Simulation summary

Crystal	System	Method	Remark	Result
boron interstitial in the subsurface region of θ-CuAl2(001) (Al-terminated)	1.4 B atoms/nm², lowest-energy site 2.15–5 Å below the surface	r²SCAN+rVV10 on rescaled rev-vdW-DF2 geometries	the same calculation in rev-vdW-DF2 missed its lab check on pure metals	absorption energy of B relative to BH3(g) − 3/2 H2(g) (negative = exothermic) 0.13 eV; energy difference ΔE with respect to B at the surface adsorption site 0.23 eV
subsurface interstitial Cl under the W(110) surface	1.8 Cl atoms/nm², most stable site 2.15 to 4.3 Å deep	BEEF-vdW on rescaled rev-vdW-DF2 geometries	the same calculation in rev-vdW-DF2 missed its lab check on pure metals; metastable, as a structure with a displaced host atom lies over 1 eV lower	chlorine incorporation energy for μ_Cl = E(HCl) − ½ E(H2) (gas-phase references, negative if exothermic) 8.65 eV
Si-terminated C49-TiSi2(021) with subsurface interstitial C	axes a < c < b, 1.2 C atoms/nm², most stable site 2.37 to 4.73 Å deep	rev-vdW-DF2	this method missed its lab check on pure metals; the real surface would probably be partly covered by its own adatoms	C absorption energy relative to CH4(g) − 2 H2(g) (negative if exothermic) 3.01 eV; energy difference ΔE with respect to C at the surface adsorption site 1.72 eV
Cl in a subsurface interstitial site of TiN(100)	1.4 Cl atoms/nm², lowest-energy site 2.15–4.3 Å below the surface	BEEF-vdW on rescaled rev-vdW-DF2 geometries	the same calculation in rev-vdW-DF2 missed its lab check on pure metals	chlorine incorporation energy for μ_Cl = E(HCl) − ½ E(H2) (gas-phase references, negative if exothermic) 10.18 eV; energy difference ΔE with respect to Cl at the surface adsorption site 11.71 eV
subsurface interstitial Si under the N-terminated ε-TaN(10-11) surface	1.2 Si atoms/nm², most stable site 2.15 to 4.3 Å deep	r²SCAN+rVV10 on rescaled rev-vdW-DF2 geometries	the same calculation in rev-vdW-DF2 missed its lab check on pure metals; a host atom moved far off its site; metastable, as a structure with a displaced host atom lies over 1 eV lower	absorption energy (Si taken from solid Si, negative if exothermic) 7.96 eV; energy difference ΔE with respect to Si at the surface adsorption site 8.29 eV
atomic sulfur incorporated interstitially just below the Si-terminated (021) facet of ZrSi2	with c < a < b, 1.6 sulfur atoms per square nanometre, lowest-energy site from 2.58 to 5.16 Å beneath the surface	RPBE on rescaled rev-vdW-DF2 geometries	the same calculation in rev-vdW-DF2 missed its lab check on pure metals; metastable, as a structure with a displaced host atom lies over 1 eV lower	absorption energy (μ_S = E(H2S) − E(H2), gas-phase references, exothermic negative) 4.58 eV; energy difference ΔE with respect to S at the surface adsorption site 6.23 eV
B absorbed interstitially beneath the Ni-terminated (100) surface of δ-phase Ni2Si	in the b < a < c setting, B surface density 1.9 atoms/nm², most stable site in the first 2.15 Å below the surface	r²SCAN+rVV10 on rescaled rev-vdW-DF2 geometries	the same calculation in rev-vdW-DF2 missed its lab check on pure metals; the clean slab may be magnetic	absorption energy of B relative to BH3(g) − 3/2 H2(g) (negative = exothermic) -1.08 eV
atomic chlorine incorporated interstitially just below the Si-terminated (011) facet of IrSi	in the b < a < c setting, Cl surface density 1.3 atoms/nm², most stable site in the first 2.15 Å below the surface	BEEF-vdW on rescaled rev-vdW-DF2 geometries	the same calculation in rev-vdW-DF2 missed its lab check on pure metals; a host atom moved far off its site; metastable, as a structure with a displaced host atom lies over 1 eV lower	chlorine incorporation energy for μ_Cl = E(HCl) − ½ E(H2) (gas-phase references, negative if exothermic) 5.41 eV; energy difference ΔE with respect to Cl at the surface adsorption site 6.76 eV